DFT results

crystal	space group	functional	V/N [Å³ per atom]
cubic Ga4As3Bi	#215	PBEsol+D3	24.6
rhombohedral ZnSc3N	#167	PBEsol	16.3
tetragonal FeMnBaP2	#119	r²SCAN	19.5
rhombohedral SnGe3Pb3C3	#160	rVV10	21.1